First-principles data

| Crystal | Symmetry | Functional | Minimum copper–chlorine bond distance d$_{min}$ [Å] | Minimum neptunium–chlorine bond distance d$_{min}$ [Å] |
|---|---|---|---|---|
| NpCuCl5 | C2/c, no. 15 | r2SCAN+U+rVV10 | 2.28 | 2.58 |